Relaxed structures from a DFT study of W-Si divacancy in WSi2 (I4/mmm)

They can include metastable forms and reference structures, such as a clean host or a free molecule. Learned potentials proposed many of the starting structures, and made any amorphous part.

A periodic cell (Si199W99), relaxed in r2SCAN:
298
Lattice="0 0 15.6073 0 -16.057 0 16.057 0 0" pbc="T T T"
Si 1.668 -14.335 1.241
Si 4.705 -11.299 1.241
Si 8.017 -14.453 1.292
Si 4.736 -14.366 1.258
Si 11.247 -14.446 1.287
Si 14.473 -14.449 1.302
Si 8.016 -11.234 1.291
Si 11.251 -11.244 1.286
Si 14.521 -11.247 1.28
Si 1.617 -8.094 1.28
Si 4.82 -8.046 1.302
Si 8.025 -8.036 1.286
Si 11.25 -8.037 1.287
Si 14.473 -8.046 1.289
Si 1.615 -4.824 1.286
Si 4.816 -4.82 1.287
Si 8.029 -4.818 1.287
Si 11.247 -4.82 1.287
Si 14.464 -4.823 1.287
Si 1.604 -1.589 1.291
Si 4.823 -1.59 1.292
Si 8.025 -1.597 1.285
Si 11.245 -1.602 1.287
Si 14.464 -1.598 1.286
Si 0.137 -12.734 2.534
Si 3.105 -9.767 2.534
Si 9.636 -16.054 2.606
Si 12.854 -16.053 2.605
Si 0.03 -16.02 2.595
Si 3.205 -16.039 2.6
Si 6.4 -16.03 2.596
Si 3.133 -12.762 2.584
Si 6.41 -12.835 2.6
Si 9.635 -12.844 2.606
Si 12.872 -12.841 2.603
Si 0.113 -9.743 2.562
Si 6.391 -9.66 2.595
Si 9.639 -9.637 2.605
Si 12.87 -9.646 2.6
Si 0.016 -6.443 2.6
Si 3.211 -6.445 2.603
Si 6.423 -6.427 2.605
Si 9.639 -6.426 2.606
Si 12.858 -6.43 2.604
Si 0.008 -3.212 2.605
Si 3.214 -3.208 2.606
Si 6.424 -3.209 2.606
Si 9.638 -3.21 2.606
Si 12.854 -3.212 2.606
W 1.617 -14.461 3.907
W 11.242 -14.45 3.897
W 14.457 -14.453 3.9
W 4.811 -14.441 3.895
W 8.03 -14.45 3.9
W 4.832 -11.247 3.908
W 8.037 -11.239 3.901
W 11.242 -11.241 3.897
W 14.449 -11.243 3.904
W 1.613 -8.022 3.904
W 4.824 -8.03 3.9
W 8.033 -8.031 3.896
W 11.246 -8.03 3.897
W 14.462 -8.035 3.894
W 1.612 -4.815 3.897
W 4.821 -4.815 3.897
W 8.033 -4.817 3.898
W 11.245 -4.818 3.897
W 14.457 -4.819 3.897
W 1.61 -1.609 3.901
W 4.82 -1.603 3.9
W 8.03 -1.603 3.895
W 11.245 -1.605 3.898
W 14.458 -1.606 3.896
W 1.614 -11.244 3.977
Si 0.007 -16.052 5.184
Si 9.637 -16.054 5.185
Si 6.418 -16.048 5.181
Si 12.86 -16.048 5.183
Si -0.001 -12.853 5.178
Si 3.216 -12.846 5.183
Si 6.427 -12.84 5.189
Si 9.639 -12.844 5.187
Si 12.855 -12.844 5.184
Si 0.006 -9.635 5.181
Si 3.224 -9.628 5.178
Si 6.423 -9.637 5.184
Si 9.639 -9.636 5.186
Si 12.858 -9.64 5.182
Si 0.01 -6.431 5.182
Si 3.214 -6.428 5.184
Si 6.418 -6.433 5.183
Si 9.638 -6.427 5.184
Si 12.86 -6.433 5.182
Si 0.007 -3.212 5.186
Si 3.214 -3.211 5.187
Si 6.424 -3.21 5.185
Si 9.637 -3.21 5.185
Si 12.854 -3.211 5.184
Si 3.211 0 5.189
Si 11.245 -14.451 6.506
Si 1.608 -14.447 6.508
Si 4.819 -14.449 6.509
Si 8.031 -14.45 6.507
Si 14.458 -14.45 6.507
Si 1.609 -11.239 6.514
Si 4.817 -11.238 6.508
Si 8.031 -11.239 6.507
Si 11.247 -11.24 6.506
Si 14.462 -11.241 6.506
Si 1.611 -8.035 6.506
Si 4.82 -8.031 6.507
Si 8.032 -8.029 6.506
Si 11.247 -8.03 6.505
Si 14.459 -8.032 6.505
Si 1.61 -4.819 6.506
Si 4.821 -4.818 6.506
Si 8.031 -4.819 6.506
Si 11.246 -4.819 6.505
Si 14.458 -4.82 6.505
Si 1.609 -1.604 6.507
Si 4.82 -1.603 6.507
Si 8.031 -1.603 6.505
Si 11.246 -1.604 6.505
Si 14.457 -1.605 6.506
W 0.003 -12.849 7.808
W 3.219 -12.849 7.812
W 6.427 -12.846 7.802
W 9.637 -12.846 7.8
W 12.846 -12.847 7.799
W 0.001 -9.631 7.806
W 3.219 -9.632 7.808
W 6.431 -9.633 7.802
W 9.639 -9.633 7.8
W 12.848 -9.633 7.798
W 0.003 -6.42 7.798
W 3.217 -6.419 7.799
W 6.429 -6.421 7.799
W 9.639 -6.422 7.798
W 12.85 -6.423 7.799
W 0.004 -3.212 7.8
W 3.216 -3.21 7.8
W 6.428 -3.211 7.799
W 9.639 -3.211 7.798
W 12.85 -3.212 7.798
W 0.003 -0.004 7.802
W 3.216 0 7.802
W 6.428 -0.001 7.8
W 9.638 -0.001 7.799
W 12.848 -0.002 7.799
Si 1.608 -14.45 9.094
Si 8.032 -14.451 9.09
Si 11.244 -14.451 9.09
Si 14.456 -14.451 9.091
Si 4.819 -14.449 9.094
Si 1.609 -11.238 9.098
Si 4.821 -11.237 9.094
Si 8.032 -11.238 9.091
Si 11.245 -11.239 9.089
Si 14.456 -11.239 9.09
Si 1.61 -8.029 9.09
Si 4.822 -8.028 9.091
Si 8.033 -8.028 9.091
Si 11.245 -8.029 9.09
Si 14.457 -8.03 9.091
Si 1.61 -4.818 9.089
Si 4.821 -4.817 9.09
Si 8.033 -4.817 9.09
Si 11.245 -4.818 9.09
Si 14.456 -4.818 9.09
Si 1.609 -1.605 9.091
Si 4.821 -1.604 9.09
Si 8.032 -1.605 9.091
Si 11.244 -1.606 9.09
Si 14.456 -1.606 9.091
Si 0.004 -16.055 10.414
Si 6.424 -16.054 10.414
Si 3.214 -12.843 10.426
Si 6.429 -12.844 10.412
Si 9.638 -12.845 10.411
Si 12.85 -12.845 10.41
Si 16.055 -12.845 10.416
Si 0.004 -9.634 10.418
Si 3.215 -9.628 10.416
Si 6.425 -9.634 10.414
Si 9.638 -9.634 10.411
Si 12.852 -9.635 10.41
Si 0.005 -6.425 10.41
Si 3.216 -6.423 10.41
Si 6.426 -6.424 10.411
Si 9.638 -6.425 10.412
Si 12.854 -6.427 10.412
Si 0.004 -3.211 10.411
Si 3.215 -3.211 10.411
Si 6.426 -3.21 10.412
Si 9.637 -3.21 10.412
Si 12.852 -3.211 10.412
Si 3.214 -0.002 10.412
Si 9.637 0.001 10.412
Si 12.851 0.001 10.411
W 8.031 -14.452 11.699
W 11.241 -14.452 11.701
W 14.449 -14.459 11.694
W 1.617 -14.448 11.707
W 4.817 -14.447 11.707
W 1.615 -11.244 11.72
W 4.819 -11.247 11.707
W 8.032 -11.239 11.698
W 11.241 -11.24 11.7
W 14.447 -11.239 11.688
W 1.609 -8.02 11.687
W 4.829 -8.022 11.694
W 8.034 -8.028 11.703
W 11.244 -8.027 11.7
W 14.454 -8.027 11.7
W 1.611 -4.813 11.7
W 4.823 -4.813 11.701
W 8.034 -4.816 11.701
W 11.244 -4.817 11.701
W 14.455 -4.816 11.7
W 1.609 -1.605 11.698
W 4.822 -1.604 11.699
W 8.03 -1.603 11.704
W 11.243 -1.607 11.701
W 14.455 -1.606 11.703
Si 3.213 -16.051 13
Si 0.019 -16.036 13.003
Si 6.405 -16.034 13.004
Si 0.011 -12.83 13.004
Si 3.2 -12.83 13.011
Si 6.422 -12.843 13
Si 9.634 -12.845 12.993
Si 12.855 -12.846 12.993
Si 0.039 -9.668 13.012
Si 3.2 -9.641 13.004
Si 6.407 -9.648 13.003
Si 9.639 -9.634 12.994
Si 12.856 -9.636 12.994
Si 0.007 -6.429 12.994
Si 3.216 -6.428 12.993
Si 6.426 -6.424 12.995
Si 9.639 -6.425 12.995
Si 12.855 -6.428 12.995
Si 0.005 -3.212 12.994
Si 3.215 -3.207 12.993
Si 6.426 -3.21 12.994
Si 9.638 -3.211 12.994
Si 12.852 -3.212 12.995
Si 9.637 0.002 12.994
Si 12.851 0.001 12.995
Si 8.02 -14.455 14.311
Si 11.246 -14.448 14.315
Si 14.47 -14.447 14.311
Si 8.022 -11.232 14.31
Si 11.246 -11.242 14.314
Si 14.471 -11.239 14.304
Si 14.48 -8.053 14.316
Si 1.609 -8.044 14.304
Si 4.817 -8.043 14.311
Si 8.026 -8.034 14.317
Si 11.25 -8.034 14.314
Si 1.612 -4.819 14.314
Si 4.818 -4.819 14.315
Si 8.03 -4.817 14.315
Si 11.246 -4.819 14.314
Si 14.461 -4.823 14.314
Si 1.602 -1.595 14.31
Si 4.825 -1.593 14.311
Si 8.025 -1.597 14.317
Si 11.244 -1.603 14.315
Si 14.462 -1.599 14.317
Si 1.643 -14.395 14.353
Si 4.76 -14.389 14.354
Si 4.766 -11.272 14.354
Si 1.67 -11.3 14.513
W 9.64 -16.055 15.603
W 3.216 -16.048 15.602
W 15.996 -12.908 15.561
W 6.419 -12.845 15.602
W 9.619 -12.846 15.602
W 12.844 -12.844 15.602
W 3.278 -9.569 15.561
W 6.448 -9.631 15.604
W 9.646 -9.634 15.603
W 12.845 -9.639 15.603
W 16.035 -9.607 15.575
W 0.009 -6.418 15.603
W 3.214 -6.416 15.602
W 6.428 -6.418 15.603
W 9.64 -6.423 15.603
W 12.852 -6.425 15.603
W 0.005 -3.218 15.603
W 3.216 -3.192 15.603
W 6.425 -3.213 15.603
W 9.639 -3.211 15.604
W 12.85 -3.213 15.603
W 0.001 -0.021 15.604
W 6.43 -0.002 15.604
W 12.845 0 15.603

A periodic cell (Si199W99), relaxed in r2SCAN:
298
Lattice="0 0 15.6073 0 -16.057 0 16.057 0 0" pbc="T T T"
W 0.019 -15.999 0.005
W 12.854 -16.044 0.013
W 12.853 -6.409 -0.001
W 0.003 -3.177 -0.001
W 12.853 -3.201 0.001
W 3.245 -0.015 0
Si 1.792 -14.435 1.07
Si 1.436 -11.441 1.24
Si 4.839 -14.443 1.285
Si 8.03 -14.446 1.285
Si 11.231 -14.449 1.301
Si 14.41 -14.335 1.301
Si 14.896 -11.727 1.343
Si 4.79 -11.241 1.292
Si 8.03 -11.235 1.284
Si 11.274 -11.221 1.287
Si 1.608 -8.055 1.288
Si 14.445 -8.079 1.284
Si 4.811 -8.035 1.283
Si 8.029 -8.029 1.286
Si 11.242 -8.026 1.287
Si 1.604 -4.816 1.284
Si 4.815 -4.821 1.284
Si 8.032 -4.821 1.286
Si 11.249 -4.814 1.287
Si 14.455 -4.814 1.286
Si 1.612 -1.584 1.299
Si 4.814 -1.597 1.291
Si 8.034 -1.607 1.285
Si 11.248 -1.596 1.288
Si 14.468 -1.555 1.308
Si 3.216 -16.052 2.649
Si 12.85 -16.037 2.611
W 0.343 -13.422 2.611
Si 3.143 -12.91 2.631
Si 6.412 -12.833 2.602
Si 9.631 -12.837 2.609
Si 12.826 -12.809 2.616
Si 3.178 -9.677 2.582
Si 12.884 -9.675 2.58
Si 16.035 -9.676 2.588
Si 6.415 -9.637 2.607
Si 9.636 -9.634 2.605
Si 3.205 -6.43 2.605
Si 6.418 -6.426 2.607
Si 9.637 -6.424 2.607
Si 12.854 -6.429 2.604
Si 16.054 -6.435 2.604
Si 3.221 -3.208 2.602
Si 6.422 -3.213 2.609
Si 9.635 -3.213 2.607
Si 12.853 -3.201 2.611
Si 16.052 -3.197 2.608
Si 6.425 -0.011 2.602
Si 9.631 0.001 2.611
Si 0.07 -16.003 2.678
W 4.815 -14.458 3.893
W 8.008 -14.451 3.898
W 11.215 -14.454 3.913
W 1.601 -11.248 3.906
W 4.815 -11.241 3.894
W 8.026 -11.238 3.897
W 11.226 -11.237 3.906
W 14.435 -11.242 3.898
W 1.603 -8.043 3.899
W 4.811 -8.03 3.892
W 8.027 -8.027 3.898
W 11.245 -8.032 3.893
W 14.454 -8.028 3.898
W 1.604 -4.8 3.896
W 4.814 -4.822 3.897
W 8.029 -4.819 3.898
W 11.242 -4.816 3.899
W 14.453 -4.812 3.897
W 1.62 -1.601 3.904
W 4.831 -1.618 3.897
W 8.033 -1.607 3.899
W 11.237 -1.609 3.902
W 14.453 -1.597 3.903
W 14.341 -14.463 3.972
Si 3.158 -15.997 5.144
Si 16.041 -12.864 5.133
Si 0.023 -16.023 5.185
Si 3.17 -12.899 5.159
Si 6.415 -12.837 5.188
Si 9.626 -12.841 5.191
Si 12.832 -12.834 5.21
Si 3.21 -9.648 5.178
Si 6.412 -9.638 5.181
Si 9.631 -9.629 5.186
Si 12.854 -9.645 5.178
Si 16.043 -9.649 5.185
Si 3.207 -6.428 5.183
Si 6.418 -6.427 5.183
Si 9.637 -6.426 5.184
Si 12.847 -6.426 5.184
Si 16.055 -6.426 5.184
Si 3.221 -3.208 5.192
Si 6.423 -3.215 5.188
Si 9.635 -3.214 5.187
Si 12.846 -3.21 5.189
Si 16.049 -3.204 5.193
Si 6.417 -0.008 5.19
Si 9.626 0 5.191
Si 12.816 -0.02 5.207
Si 4.819 -14.452 6.503
Si 8.024 -14.45 6.509
Si 14.426 -14.454 6.523
Si 1.597 -14.448 6.488
Si 11.231 -14.45 6.518
Si 4.796 -11.257 6.495
Si 1.603 -11.244 6.497
Si 8.025 -11.236 6.507
Si 11.233 -11.232 6.512
Si 14.451 -11.248 6.492
Si 1.603 -8.035 6.505
Si 4.813 -8.031 6.503
Si 8.026 -8.027 6.506
Si 11.242 -8.03 6.505
Si 14.449 -8.031 6.506
Si 1.604 -4.816 6.508
Si 4.816 -4.819 6.507
Si 8.029 -4.82 6.508
Si 11.241 -4.818 6.509
Si 14.451 -4.817 6.509
Si 1.607 -1.606 6.509
Si 4.798 -1.587 6.498
Si 8.027 -1.609 6.51
Si 11.232 -1.611 6.514
Si 14.46 -1.591 6.509
W 3.206 -16.051 7.793
W 16.055 -16.054 7.806
W 0 -12.852 7.787
W 3.208 -12.849 7.795
W 6.421 -12.844 7.798
W 9.629 -12.844 7.803
W 12.836 -12.838 7.817
W 3.212 -9.634 7.798
W 6.419 -9.633 7.794
W 9.63 -9.629 7.799
W 12.843 -9.631 7.8
W 16.053 -9.638 7.803
W 0 -6.422 7.798
W 3.209 -6.422 7.797
W 6.421 -6.422 7.798
W 9.634 -6.421 7.799
W 12.846 -6.42 7.799
W 3.211 -3.211 7.802
W 6.421 -3.211 7.798
W 9.633 -3.214 7.803
W 12.847 -3.209 7.802
W 16.055 -3.209 7.804
W 6.422 -0.002 7.801
W 9.629 -0.002 7.804
W 12.835 -0.008 7.817
Si 4.822 -14.451 9.085
Si 8.028 -14.451 9.09
Si 1.604 -14.447 9.075
Si 11.237 -14.45 9.096
Si 14.441 -14.447 9.098
Si 1.604 -11.236 9.086
Si 4.818 -11.236 9.082
Si 8.027 -11.236 9.088
Si 11.237 -11.234 9.092
Si 14.448 -11.238 9.092
Si 1.604 -8.03 9.088
Si 4.814 -8.028 9.087
Si 8.027 -8.026 9.088
Si 11.241 -8.027 9.089
Si 14.45 -8.029 9.089
Si 1.605 -4.817 9.091
Si 4.816 -4.817 9.089
Si 8.027 -4.817 9.09
Si 11.242 -4.816 9.091
Si 14.451 -4.816 9.092
Si 1.605 -1.606 9.092
Si 4.816 -1.605 9.086
Si 8.028 -1.608 9.091
Si 11.239 -1.606 9.097
Si 14.449 -1.604 9.095
Si 3.213 -16.054 10.407
Si 12.845 -16.054 10.421
Si 16.055 -16.055 10.412
Si 3.218 -12.84 10.4
Si 6.426 -12.842 10.405
Si 9.633 -12.842 10.412
Si 12.839 -12.84 10.416
Si 16.055 -12.84 10.416
Si 3.212 -9.631 10.408
Si 6.425 -9.629 10.406
Si 9.636 -9.629 10.41
Si 12.845 -9.63 10.414
Si 16.055 -9.629 10.411
Si 0 -6.421 10.412
Si 3.209 -6.423 10.411
Si 6.421 -6.422 10.411
Si 9.638 -6.422 10.411
Si 12.848 -6.422 10.413
Si -0.001 -3.206 10.415
Si 3.212 -3.21 10.412
Si 6.423 -3.212 10.41
Si 9.638 -3.211 10.415
Si 12.848 -3.208 10.417
Si 6.427 -0.002 10.408
Si 9.636 0.001 10.415
W 4.824 -14.454 11.687
W 8.031 -14.451 11.7
W 11.239 -14.45 11.705
W 1.609 -14.443 11.697
W 14.455 -14.44 11.709
W 1.603 -11.24 11.695
W 4.827 -11.232 11.685
W 8.03 -11.236 11.698
W 11.236 -11.236 11.695
W 14.454 -11.241 11.714
W 1.606 -8.026 11.697
W 4.817 -8.026 11.7
W 8.029 -8.023 11.7
W 11.239 -8.022 11.699
W 14.453 -8.024 11.696
W 1.605 -4.811 11.704
W 4.817 -4.816 11.701
W 8.03 -4.816 11.701
W 11.243 -4.813 11.704
W 14.455 -4.811 11.705
W 1.609 -1.596 11.703
W 4.82 -1.606 11.699
W 8.032 -1.607 11.701
W 11.245 -1.601 11.71
W 14.453 -1.598 11.708
Si 9.639 -16.054 12.995
Si -0.001 -16.048 13.002
Si 3.208 -16.039 12.996
Si 12.866 -16.03 13.011
Si 3.235 -12.833 12.971
Si 6.428 -12.84 12.985
Si 9.639 -12.841 12.993
Si 12.843 -12.836 13.001
Si 16.05 -12.822 13.003
Si 3.199 -9.646 12.994
Si 6.428 -9.625 12.988
Si 9.636 -9.627 12.992
Si 12.86 -9.645 13
Si 16.055 -9.638 13.001
Si 0 -6.426 12.995
Si 3.209 -6.424 12.994
Si 6.422 -6.423 12.993
Si 9.639 -6.421 12.995
Si 12.848 -6.421 12.996
Si 0.001 -3.203 12.998
Si 3.212 -3.208 12.993
Si 6.428 -3.216 12.991
Si 9.64 -3.21 12.996
Si 12.851 -3.203 13
Si 6.431 -0.003 12.987
Si 4.841 -14.457 14.289
Si 1.566 -14.359 14.286
Si 8.036 -14.447 14.313
Si 11.251 -14.445 14.318
Si 1.59 -11.271 14.337
Si 4.836 -11.216 14.293
Si 8.033 -11.235 14.312
Si 11.239 -11.221 14.31
Si 1.605 -8.046 14.315
Si 4.804 -8.039 14.318
Si 8.031 -8.027 14.315
Si 11.258 -8.04 14.317
Si 14.444 -8.037 14.313
Si 1.603 -4.815 14.318
Si 4.815 -4.819 14.315
Si 8.031 -4.817 14.315
Si 11.25 -4.814 14.319
Si 14.455 -4.812 14.319
Si 1.613 -1.587 14.314
Si 4.84 -1.622 14.304
Si 8.035 -1.606 14.314
Si 11.25 -1.595 14.322
Si 14.455 -1.572 14.325
Si 14.507 -14.368 14.35
Si 14.453 -11.249 14.408
W 3.284 -12.822 15.539
W 9.635 -16.054 15.605
W 6.426 -12.842 15.595
W 9.645 -12.841 15.603
W 12.829 -12.835 15.604
W 0.001 -9.652 15.598
W 3.223 -9.63 15.591
W 6.428 -9.633 15.602
W 9.624 -9.633 15.605
W 12.806 -9.595 15.573
W 0.001 -6.434 15.603
W 3.206 -6.418 15.604
W 6.423 -6.423 15.602
W 9.636 -6.42 15.603
W 3.215 -3.208 15.599
W 6.427 -3.214 15.603
W 9.638 -3.21 15.604
W 6.432 -0.004 15.596

A periodic cell (Si199W99), relaxed in r2SCAN:
298
Lattice="0 0 15.6073 0 -16.057 0 16.057 0 0" pbc="T T T"
W 3.188 -16.047 0.024
W 12.868 -16.047 0.024
W 3.209 -12.86 0.004
W 6.423 -12.85 0.003
W 9.634 -12.85 0.003
W 12.847 -12.86 0.004
W -0.001 -9.64 0.006
W 3.207 -9.646 0.007
W 6.419 -9.643 0.01
W 9.637 -9.643 0.01
W 12.849 -9.645 0.007
W 0 -6.43 0.006
W 3.21 -6.428 0.005
W 6.422 -6.429 0.005
W 9.634 -6.429 0.005
W 12.847 -6.428 0.005
W 6.421 -3.214 0.004
W 9.635 -3.214 0.004
W 6.419 -0.004 0.001
W 9.637 -0.004 0.001
Si 1.562 -14.421 1.248
Si 14.495 -14.421 1.247
Si 8.028 -14.451 1.296
Si 4.806 -14.443 1.305
Si 11.251 -14.442 1.306
Si 4.776 -11.273 1.313
Si 11.28 -11.273 1.313
Si 8.028 -11.246 1.299
Si 1.601 -8.052 1.301
Si 14.455 -8.052 1.301
Si 4.811 -8.04 1.299
Si 8.028 -8.037 1.299
Si 11.245 -8.04 1.3
Si 1.606 -4.823 1.292
Si 4.816 -4.823 1.296
Si 8.028 -4.822 1.296
Si 11.24 -4.823 1.296
Si 14.45 -4.823 1.292
Si 1.589 -1.603 1.29
Si 4.803 -1.595 1.302
Si 8.028 -1.611 1.295
Si 11.253 -1.595 1.302
Si 14.467 -1.603 1.29
Si 1.517 -11.351 1.356
Si 14.539 -11.351 1.356
Si 6.407 -12.841 2.614
Si 9.65 -12.84 2.614
Si -0.001 -9.678 2.616
Si 3.203 -9.664 2.615
Si 12.853 -9.664 2.615
Si 6.416 -9.647 2.62
Si 9.64 -9.647 2.62
Si -0.001 -6.429 2.617
Si 3.207 -6.431 2.618
Si 6.42 -6.43 2.617
Si 9.636 -6.43 2.617
Si 12.85 -6.431 2.618
Si -0.001 -3.215 2.605
Si 3.211 -3.203 2.611
Si 6.417 -3.208 2.618
Si 9.639 -3.209 2.618
Si 12.845 -3.203 2.611
Si -0.001 -0.062 2.56
Si 6.42 -0.008 2.611
Si 9.636 -0.008 2.611
Si 3.199 -16.055 2.654
Si 3.039 -12.943 2.689
Si 13.021 -12.945 2.689
Si 12.856 0.001 2.654
W 0 -13.706 3.068
W 4.812 -14.456 3.902
W 8.028 -14.455 3.902
W 11.244 -14.456 3.902
W 1.625 -11.208 3.937
W 4.827 -11.242 3.914
W 8.028 -11.246 3.906
W 11.23 -11.241 3.914
W 14.431 -11.208 3.937
W 1.603 -8.034 3.911
W 4.815 -8.029 3.906
W 8.028 -8.033 3.907
W 11.242 -8.029 3.906
W 14.453 -8.034 3.911
W 1.607 -4.808 3.904
W 4.815 -4.823 3.905
W 8.028 -4.821 3.905
W 11.241 -4.823 3.905
W 14.449 -4.808 3.904
W 1.615 -1.62 3.892
W 4.829 -1.616 3.903
W 8.028 -1.607 3.905
W 11.227 -1.617 3.903
W 14.441 -1.62 3.892
Si 0.001 -15.719 4.926
Si 3.119 -15.975 5.144
Si 12.937 -15.975 5.143
Si 3.178 -12.895 5.183
Si 12.878 -12.895 5.182
Si 6.417 -12.844 5.197
Si 9.64 -12.844 5.197
Si -0.001 -12.727 5.246
Si 3.213 -9.65 5.202
Si 12.843 -9.65 5.202
Si -0.001 -9.637 5.215
Si 6.413 -9.647 5.192
Si 9.643 -9.647 5.192
Si -0.001 -6.422 5.194
Si 3.21 -6.425 5.195
Si 6.421 -6.426 5.194
Si 9.635 -6.426 5.194
Si 12.846 -6.425 5.195
Si -0.001 -3.183 5.196
Si 3.216 -3.2 5.197
Si 6.421 -3.211 5.194
Si 9.635 -3.212 5.194
Si 12.84 -3.2 5.197
Si 6.413 -0.006 5.196
Si 9.643 -0.006 5.196
Si 1.627 -14.452 6.498
Si 4.818 -14.455 6.512
Si 8.028 -14.454 6.515
Si 11.238 -14.455 6.512
Si 14.43 -14.452 6.498
Si 4.804 -11.256 6.511
Si 11.252 -11.256 6.511
Si 1.618 -11.229 6.521
Si 8.028 -11.241 6.516
Si 14.438 -11.229 6.521
Si 1.608 -8.028 6.52
Si 4.818 -8.03 6.516
Si 8.028 -8.033 6.514
Si 11.238 -8.03 6.516
Si 14.448 -8.028 6.52
Si 1.604 -4.809 6.512
Si 4.815 -4.815 6.515
Si 8.028 -4.819 6.515
Si 11.241 -4.815 6.515
Si 14.452 -4.809 6.513
Si 1.581 -1.571 6.486
Si 4.791 -1.582 6.5
Si 8.028 -1.607 6.514
Si 11.265 -1.582 6.5
Si 14.475 -1.571 6.486
W 3.215 -16.054 7.809
W 12.842 -16.054 7.809
W 0 -16.029 7.773
W 0 -12.843 7.79
W 3.22 -12.84 7.819
W 6.426 -12.848 7.812
W 9.63 -12.848 7.812
W 12.836 -12.84 7.819
W 0 -9.627 7.823
W 3.22 -9.627 7.82
W 6.423 -9.636 7.809
W 9.633 -9.636 7.809
W 12.836 -9.627 7.82
W 0 -6.42 7.807
W 3.212 -6.42 7.808
W 6.424 -6.424 7.808
W 9.633 -6.424 7.808
W 12.844 -6.42 7.808
W 0 -3.208 7.805
W 3.209 -3.207 7.804
W 6.421 -3.211 7.805
W 9.635 -3.211 7.805
W 12.847 -3.207 7.804
W 6.425 -0.002 7.809
W 9.632 -0.002 7.809
Si 4.825 -14.452 9.1
Si 8.028 -14.454 9.099
Si 11.231 -14.452 9.1
Si 1.61 -14.447 9.079
Si 14.447 -14.447 9.079
Si 1.608 -11.236 9.101
Si 4.82 -11.24 9.101
Si 8.028 -11.242 9.099
Si 11.236 -11.241 9.101
Si 14.448 -11.236 9.101
Si 1.606 -8.027 9.101
Si 4.818 -8.028 9.1
Si 8.028 -8.032 9.097
Si 11.238 -8.028 9.1
Si 14.45 -8.027 9.101
Si 1.604 -4.814 9.094
Si 4.815 -4.815 9.095
Si 8.028 -4.815 9.095
Si 11.241 -4.815 9.095
Si 14.452 -4.814 9.094
Si 1.6 -1.6 9.081
Si 4.814 -1.604 9.092
Si 8.028 -1.608 9.096
Si 11.242 -1.604 9.092
Si 14.456 -1.6 9.081
Si 0 -16.055 10.394
Si -0.001 -12.841 10.416
Si 3.212 -12.844 10.417
Si 6.424 -12.846 10.422
Si 9.633 -12.846 10.422
Si 12.844 -12.844 10.417
Si 0 -9.634 10.423
Si 3.213 -9.634 10.423
Si 6.423 -9.636 10.421
Si 9.633 -9.636 10.421
Si 12.843 -9.634 10.423
Si 0 -6.424 10.418
Si 3.212 -6.424 10.419
Si 6.423 -6.425 10.419
Si 9.633 -6.425 10.419
Si 12.844 -6.424 10.419
Si 0 -3.209 10.409
Si 3.211 -3.212 10.412
Si 6.422 -3.214 10.417
Si 9.634 -3.214 10.417
Si 12.845 -3.212 10.412
Si 3.209 -0.003 10.41
Si 6.423 -0.004 10.418
Si 9.634 -0.004 10.418
Si 12.847 -0.003 10.409
W 1.609 -14.452 11.69
W 4.816 -14.456 11.71
W 8.028 -14.455 11.711
W 11.24 -14.456 11.71
W 14.447 -14.452 11.69
W 1.608 -11.239 11.707
W 4.82 -11.242 11.713
W 8.028 -11.242 11.713
W 11.236 -11.242 11.713
W 14.448 -11.238 11.707
W 1.606 -8.029 11.713
W 4.818 -8.03 11.712
W 8.028 -8.031 11.713
W 11.238 -8.03 11.712
W 14.45 -8.029 11.713
W 1.607 -4.819 11.706
W 4.818 -4.82 11.708
W 8.028 -4.82 11.711
W 11.238 -4.82 11.708
W 14.45 -4.819 11.706
W 1.608 -1.61 11.697
W 4.817 -1.609 11.71
W 8.028 -1.609 11.71
W 11.239 -1.609 11.71
W 14.448 -1.611 11.697
Si 0 -12.842 12.993
Si 3.208 -12.847 13.001
Si 6.42 -12.848 13.004
Si 9.636 -12.848 13.004
Si 12.848 -12.847 13.001
Si 0 -9.64 13.006
Si 3.209 -9.64 13.006
Si 6.421 -9.638 13.006
Si 9.635 -9.638 13.006
Si 12.847 -9.64 13.006
Si 0 -6.428 13.002
Si 3.211 -6.428 13.002
Si 6.422 -6.428 13.004
Si 9.634 -6.428 13.004
Si 12.845 -6.428 13.002
Si 0 -3.219 12.991
Si 3.213 -3.217 12.995
Si 6.422 -3.214 13.001
Si 9.634 -3.214 13.001
Si 12.843 -3.217 12.995
Si 0 -0.007 12.975
Si 3.21 -0.003 12.995
Si 6.421 -0.003 13.001
Si 9.635 -0.003 13.001
Si 12.846 -0.003 12.995
Si 1.593 -14.461 14.3
Si 4.813 -14.453 14.325
Si 8.028 -14.453 14.324
Si 11.243 -14.453 14.325
Si 14.463 -14.461 14.3
Si 1.603 -11.242 14.33
Si 4.813 -11.245 14.33
Si 8.028 -11.245 14.326
Si 11.243 -11.245 14.33
Si 14.453 -11.242 14.33
Si 1.603 -8.04 14.328
Si 4.808 -8.043 14.329
Si 8.028 -8.039 14.328
Si 11.248 -8.043 14.329
Si 14.454 -8.04 14.328
Si 1.605 -4.826 14.319
Si 4.814 -4.822 14.323
Si 8.028 -4.82 14.324
Si 11.242 -4.822 14.322
Si 14.451 -4.826 14.319
Si 1.606 -1.624 14.304
Si 4.816 -1.61 14.324
Si 8.028 -1.607 14.322
Si 11.241 -1.61 14.324
Si 14.451 -1.624 14.304
W -0.001 -0.053 15.534
W -0.001 -12.861 15.556
W 0 -3.23 15.599
W 3.215 -3.215 15.604
W 12.841 -3.215 15.604
